First-principles data

We ran hybrid DFT (HSE06) on interstitial B in BiSbTe3 (space group P2/m) (an ordered alloy) (remark: a lower state may be missing; a further charge may be stable; this method missed its lab check) and found that its minimum stable charge state is 0.00 e.
We ran DFT (PBEsol) on Ti diffusion along the Σ5 (001) twist grain boundary in fcc Rh (remark: the same calculation in r2SCAN missed its lab check; may depend on the cell's width) and found that its barrier to titanium migration by an interstitial or interstitialcy mechanism along [310] is 0.71 eV and its barrier to titanium migration by an interstitial or interstitialcy mechanism along [-130] is 0.71 eV.
When the reaction Al(CH3)3* → Al(CH3)2* + CH3* on Al/Co-terminated CoAl(110) precovered with 6.6 Cl per nm² (0.91 nm² cell) is calculated with harmonic transition-state theory on optB88-vdW//rev-vdW-DF2 (remark: the same calculation in rev-vdW-DF2 missed its lab check on clean surfaces' barriers; the saddle has no imaginary mode on a rigid slab; the layer rearranges into a higher form than its reference, and a lower one may exist; DFT didn't follow the whole path), the log10(kf/s⁻¹) at 200 °C is 5.5, the log10(kf/s⁻¹) at 300 °C is 6.4, the log10(kf/s⁻¹) at 400 °C is 7.0 and the log10 of the reverse rate coefficient in s⁻¹ per surface site at 300 °C, for unit coverages of the reacting species is 4.0.
We ran optB86b-vdW on a bilayer of WSSe (S-W-Se from the bottom) on WSSe (Se-W-S from the bottom) in AbA BcB stacking (under a vertical pressure of 8 GPa, sites lettered from the bottom, anions in capitals) (remark: not checked against measurements; sensitive to the choice of valence shells) and found that its interlayer spacing d (between the facing atomic planes) is 2.532 Å.